the gas-phase dissociation C2F5CN⁻ (much stretched) → CF2CN + CF3⁻, parent molecule: pentafluoropropionitrile; ωB97M-V//ωB97X-D3(BJ) (remark: not checked against measurements); dissociation energy at 0 K 2.33 eV
bare C54-phase TiSi$_{2}$(001), surface Ti atom (bonded to H and 8 Si, and to C of the adsorbate; level with the adsorbate-free surface's top heavy atom) beside reacted Ta(NMe2)5 (split into C8H24N4Ta (on Si and Ti) and C2H6N (on Ti)), 0.64 nm⁻² coverage; PBEsol ΔSCF on r²SCAN+rVV10 geometries (remark: its lab check passed, but had no case like this; the thin slab distorts; the surface is metastable, as it has a lower form; its calibration, in a metal, may not carry over; other products may be lower); core-level Ti 2p3/2 binding energy (from the Fermi level, calibrated to one measured line) 453.74 eV
vapor-phase abstraction reaction of TiI₄ with hydrogen atoms producing TiI₃ and HI; ωB97X-D3(BJ); Ti-I distance (reacting bond in the first reactant) 2.49 Å; Ti-I Mayer bond order (reacting bond in the first reactant) 1.33; Hirshfeld charge on the Ti in the first reactant 0.17 e
reaction MoO2Br2(g) + H2(g) → Mo(s) + O2(g) + 2 HBr(g); CCSD(T) with measured sublimation enthalpies; reaction enthalpy at 298 K 4.58 eV
free-standing (111) slab of nonpolar orthorhombic (Pbcn) HfO$_{2}$ with 5 cation layers, orientation referred to a 4.9 Å × 5.7 Å × 5.2 Å cell, in-plane strain ε$_{xx}$ = ε$_{yy}$ = -1.5%, uncovered faces; r²SCAN+rVV10 (remark: not checked against measurements; the film left that phase as it relaxed, and what it became depends on the search); mean bond length of O bound to 2 cations (at the surface) 1.98 Å; mean Bader charge of O bound to 2 cations (at the surface) -1.26 e; mean bond length of O bound to 3 cations (at the surface) 2.13 Å; mean Bader charge of O bound to 3 cations (at the surface) -1.32 e; mean bond length of O bound to 4 cations (at the surface) 2.19 Å; mean Bader charge of O bound to 4 cations (at the surface) -1.34 e
a-In$_{2}$O$_{3}$, O atom (bonded to 4 In; 3.96 Å from the defect) at an O vacancy (charge 0; the missing O was bonded to 4 In; nearest metals In at 2.0 Å, In at 2.0 Å, In at 2.4 Å, In at 2.7 Å and In at 4.0 Å); LAK on r²SCAN geometries (remark: such values missed their lab check; a learned potential made the glass; it may ionize in a larger cell); quadrupole coupling C_Q of ¹⁷O -2.31 MHz
an adlayer of C2H5 on Al/Ir-terminated IrAl(110), 1.02 nm² cell; RPBE//rev-vdW-DF2 (remark: not checked against measurements); mean formation energy per adsorbate (1.0 per nm², against CH4(g) and H2(g)) 1.71 eV; mean formation energy per adsorbate (2.0 per nm², against CH4(g) and H2(g)) 1.72 eV; mean formation energy per adsorbate (2.9 per nm², against CH4(g) and H2(g)) 1.72 eV; mean formation energy per adsorbate (3.9 per nm², against CH4(g) and H2(g)) 1.74 eV; mean formation energy per adsorbate (4.9 per nm², against CH4(g) and H2(g)) 1.83 eV; mean formation energy per adsorbate (5.9 per nm², against CH4(g) and H2(g)) 1.92 eV
diamond cubic Si (Fd-3m), C on Si's site next to interstitial Cl, charge +1, C1 symmetry, atom: the defect's C, with 4 Si as neighbours; r²SCAN; single-atom (Einstein) wavenumber (stiffest axis, with all other atoms held) 612 cm-1; single-atom (Einstein) wavenumber (middle axis, with all other atoms held) 546 cm-1; single-atom (Einstein) wavenumber (softest axis, with all other atoms held) 534 cm-1
Al₈Mo₃ (C2/m), Cl-for-Al substitution, Wyckoff 4i Al site, nearest atom Al at 2.68 Å, cell angle β = 101°; GGA-PBEsol (remark: not checked against measurements; may not be converged with the cell's size); formation energy relative to that of Cl's most stable site (extreme Al-rich limit, where a native defect costs no energy) 2.43 eV; formation energy relative to that of Cl's most stable site (extreme Mo-rich limit, where a native defect costs no energy) 0.12 eV; formation energy relative to that of Cl's most stable site (chemical potentials midway between their two extremes) 0.75 eV
wz-Ga$_{0.75}$Sc$_{0.25}$N with a cation-site Gd concentration of 4.17%, zero pressure, one Ga$_{34}$Sc$_{12}$Gd$_{2}$N$_{48}$ SQS; DFT-LDA (remark: not checked against measurements); longitudinal sound speed along c at open circuit 6.93 km/s
AlCl₃ on dried a-SiO₂, free OH density 1.4 × 10¹⁴ cm⁻², with strained, exposed Si, adsorbed as the whole molecule, 0.69 per square nanometre; RPBE-D3//r²SCAN+rVV10 (remark: the same calculation in r2SCAN+rVV10 missed its lab check; one small patch, and a learned potential made the glass; the surface is metastable, as it has a lower form; at best metastable, as a reacted form is lower in r2SCAN+rVV10); adsorption energy (against half a free Al2Cl6 molecule) -0.70 eV
tetragonal (P42/nmc) ZrO2 with S on 3.12% of the anion sites, no external stress, supercell composition Zr$_{32}$O$_{62}$S$_{2}$; HSE (remark: not checked against measurements; the tetragonal cell is distorted, and is tetragonal only on average); mean optical permittivity 4.82
metal-ferroelectric-metal stack of (001)-oriented P4mm KNbO$_{3}$ and Ir(001) electrodes at zero bias, 17 cation planes thick, ending in KO, fcc Ir strained to fit the film, abrupt single-domain model; r²SCAN+rVV10 (remark: the same calculation in HSE06 missed its lab check; carriers spilled into the film in r2SCAN+rVV10, so barriers and fields reflect a pinned band edge, not the interface); electron barrier (interface that the polarization points away from) 0.54 eV; electron barrier (interface that the polarization points toward) -0.02 eV; hole barrier (interface that the polarization points away from) 1.44 eV; hole barrier (interface that the polarization points toward) 2.00 eV
thermal atomic layer deposition of Al$_{3}$Ta from TaI$_{5}$ followed by AlH(CH$_{3}$)$_{2}$ on the Al-terminated Al$_{3}$Ta(110) surface, doses: 10 Pa for 2 s then 100 Pa for 10 s, with 5 s purges; a mean-field microkinetic model on RPBE//rev-vdW-DF2 (worse than guessing on published processes) (remark: this model missed its lab check; growth from the precursor alone may be false; a dose's limit may be the assumed depth at some temperatures); lowest temperature of the ALD window (scanned from 50 to 400 °C) 250 °C; highest temperature of the ALD window (scanned from 50 to 400 °C) 250 °C
amorphous-like RuO$_{2}$ layer on Ru(0001) with 3.8 surface OH per nm² (modelling Ru's native oxide), inhibitor layer of aniline (bound by aniline + OH* → C6H6N* + H2O), 1.57 nm² periodic slab, molecular surface concentration 0.6 nm⁻²; r²SCAN+rVV10 (remark: one patch of a glass that a learned potential made; sensitive to the site); work function 5.19 eV
exchange reaction MoO$_{2}$F$_{2}$(g) + AlI$_{3}$(g) → MoO$_{2}$FI(g) + AlFI$_{2}$(g); CCSD(T)//ωB97X-D3(BJ) (remark: not checked against measurements); reaction enthalpy at 298 K -45.1 kJ/mol
unsupported 8-cation-layer ZrO$_{2}$ (100) slab cleaved from the tetragonal P42/nmc phase, H$_{2}$O adsorbed on both surfaces at 1 per 37 Å² each, indexed to lattice parameters 3.6, 3.6 and 5.2 Å; one-shot HSE06 on r²SCAN+rVV10 orbitals and geometries (remark: the same calculation in r2SCAN+rVV10 missed its lab check; it may have no barrier to the lower form; only metastable); surface energy (mean of both faces, relative to the crystal and free H2O at 0 K) 0.7 J/m²
(21$\bar{3}$4) twin in hcp Re; RPBE (remark: the same calculation in r2SCAN missed its lab check); grain boundary energy 1.580 J/m²
Y-doped polar orthorhombic HfO$_{2}$ (Pca2₁) with Y on 6.25% of cation sites, compensating vacancies on 1.56% of O sites, and the dopants filling adjacent cation planes normal to b in turn, no applied stress, Hf$_{30}$Y$_{2}$O$_{63}$ supercell, polarity inversion in 32 f.u. via the lowest-energy unconstrained route found; r²SCAN+rVV10 (remark: not checked against measurements); switching barrier 52.7 meV per formula unit
aqueous-phase Si–O bond scission in the SiO$_{2}$ cluster model Si(OSiH$_{3}$)F$_{2}$-OSiH$_{3}$ by CH3COOH, plus 3 explicit H2O, etchant conc. 1 M, proceeding associatively; PBE0-D3(BJ)/SMD//B3LYP-D4 (remark: this method missed its lab check; in ωB97M-V/SMD it lies below a neighboring minimum, so is no barrier from that side); Gibbs energy of the first transition state relative to the separated reactants (Si-O forms, 25 °C) 46.1 kJ/mol
orthorhombic LaNi$_{2}$AsN (Cmcm, #63), r²SCAN geometry, a < c < b setting; r²SCAN with spin–orbit coupling + Boltzmann transport with a constant relaxation time (remark: the same calculation in r2SCAN missed its lab check on Hall coefficients for a constant mean free path; a component's sign depends on the scattering that is assumed); ordinary weak-field Hall coefficient at 295 K (negative if electron-like) (field along a) 0.014 ×10⁻¹⁰ m³/C; ordinary weak-field Hall coefficient at 295 K (negative if electron-like) (field along b) 1.13 ×10⁻¹⁰ m³/C; ordinary weak-field Hall coefficient at 295 K (negative if electron-like) (field along c) -2.46 ×10⁻¹⁰ m³/C; ordinary weak-field Hall coefficient at 295 K (negative if electron-like) (averaged over directions) -0.439 ×10⁻¹⁰ m³/C
perovskite CaTiO$_{3}$:La,Al (2 La_Ca + 2 Al_Ti per 8 f.u.), one SQS supercell, lattice and ions fully relaxed; DFT-LDA (remark: not checked against measurements; the perovskite cell's tilts and polarity may come from its cation order); energy relative to 0.75 perovskite CaTiO3 + 0.25 perovskite LaAlO3 55.8 meV per formula unit
a-Ta$_{2}$O$_{5}$ (4.7 OH/nm²), reaction O-H* + Ru(tmm)(CO)3 → O-Ru(CO)3(tmm·H)* (Ru(tmm)(CO)3 = tricarbonyl(trimethylenemethane)ruthenium) at a full inhibitor layer of (dimethylamino)trimethylsilane (bound by SiMe3(NMe2) + H* → SiC3H9* + C2H7N; 3.9 per nm²), 10 Pa gas pressure, 1.27 nm² cell; transition-state theory on HSE06-D3(BJ)//r²SCAN+rVV10 (remark: not checked against measurements; a structure isn't fully relaxed; from a constrained structure, not a true saddle; one patch of a glass that a learned potential made; the slab has a lower form; with estimated vibrations); log10 of the rate constant of the reaction from the adsorbed state in s⁻¹ (250 °C) -48.4
amorphous Si3N4 with 4.3 NH2 and 4.3 NH per nm², reaction N-H* + HfCl4 → N-HfCl3* + HCl (first ligand exchange), 1.16 nm² cell; r²SCAN+rVV10 (remark: its edge-sharing tetrahedra may be unusually reactive; one patch of a glass that a learned potential made); length of the new Hf-N bond in the product 2.04 Å